Computed values

crystal, case, method, remark, result
"indium-doped wurtzite AlN, 25% of cation sites, column-ordered along the c direction", "Al36In12N48 supercell, zero stress, monodomain", GGA-PBEsol, not checked against measurements, "piezoelectric coefficient e33 1.39 C m⁻²; piezoelectric coefficient e31 -0.61 C m⁻²; piezoelectric coefficient e15 -0.38 C m⁻²; e31,f -1.04 C m⁻²"
"calcium-doped HfO2 in the polar Pca2_1 phase, Ca on 3.12% of cation sites with compensating V_O on 1.56% of O sites", "single-domain (111) epitaxial film at -3% in-plane biaxial strain, single Hf31CaO63 SQS, 1 ∥ long axis, 3 ∥ polarization defined relative to the fluorite phase", r²SCAN+rVV10, not checked against measurements, piezoelectric coefficient e33 -2.07 C m⁻²; piezoelectric coefficient e31 -0.97 C m⁻²; piezoelectric coefficient e32 -1.73 C m⁻²; piezoelectric coefficient e15 -0.08 C m⁻²; piezoelectric coefficient e24 0.66 C m⁻²
"AlN (wurtzite), Gd content 8.33% of cation sites", "(0001) film, +2% biaxial strain, one Al44Gd4N48 SQS, single-domain", GGA-PBEsol, not checked against measurements, "piezoelectric coefficient e33 2.16 C m⁻²; piezoelectric coefficient e31 -0.58 C m⁻²; piezoelectric coefficient e15 -0.22 C m⁻²; e31,f -1.48 C m⁻²"
wurtzite GaN co-doped with Be (8.33% of cation sites) and Ti (8.33% of cation sites), "zero external stress, random alloy modelled by one Ga40Be4Ti4N48 SQS, no domain walls", GGA-PBEsol, not checked against measurements, "piezoelectric coefficient e33 0.76 C m⁻²; piezoelectric coefficient e31 -0.36 C m⁻²; piezoelectric coefficient e15 -0.22 C m⁻²; e31,f -0.58 C m⁻²"
"aluminum-doped HfO2 in the polar Pca2_1 phase, Al on 6.25% of cation sites with compensating V_O on 1.56% of O sites", "single-domain (001) epitaxial film at -1% in-plane biaxial strain, single Hf30Al2O63 SQS, 1 ∥ long axis, 3 ∥ polarization defined relative to the fluorite phase", LDA, not checked against measurements, piezoelectric coefficient e33 -0.79 C m⁻²; piezoelectric coefficient e31 -0.35 C m⁻²; piezoelectric coefficient e32 -1.29 C m⁻²; piezoelectric coefficient e15 0.06 C m⁻²; piezoelectric coefficient e24 1.06 C m⁻²
wurtzite AlN with Mg on 25% of the cation sites and V on 12.5% of the cation sites, "stress-free, one quasi-random Al30Mg12V6N48 cell, single domain", LDA, "not checked against measurements; the gap is narrow, which makes responses unsure", "piezoelectric coefficient e33 1.97 C m⁻²; piezoelectric coefficient e31 -0.62 C m⁻²; piezoelectric coefficient e15 -0.25 C m⁻²; e31,f -1.62 C m⁻²"
"Al,Ta-codoped polar orthorhombic ZrO2 (Pca2₁) with 3.12% Al and 3.12% Ta on the cation sites", "at zero stress, single quasirandom Zr30AlTaO64 supercell without domain walls, tensor axes: 1 long axis, 3 along P (P = 0 in fluorite)", HSE, not checked against measurements, piezoelectric coefficient e33 -1.57 C m⁻²; piezoelectric coefficient e31 -2.53 C m⁻²; piezoelectric coefficient e32 -1.94 C m⁻²; piezoelectric coefficient e15 -0.43 C m⁻²; piezoelectric coefficient e24 0.72 C m⁻²
w-AlN with mutually compensating cation and nitrogen vacancies (2.08% and 2.08% of the respective sublattices), "Al47N47 supercell, zero stress, monodomain", r²SCAN, -, "piezoelectric coefficient e33 1.51 C m⁻²; piezoelectric coefficient e31 -0.60 C m⁻²; piezoelectric coefficient e15 -0.28 C m⁻²; e31,f -1.04 C m⁻²"